- freestanding (001)-oriented tetragonal HfO2 (P42/nmc) thin film with a thickness of 8 cation layers, indexing cell 3.6 Å × 3.6 Å × 5.2 Å, H2O uptake of 2 per 25 Å² per side: r2SCAN on r2SCAN+rVV10 geometries (remark: not checked against measurements) polymorph energy of the bulk from which the slab was cut, measured from the monoclinic (P21/c) bulk 147.5 meV per cation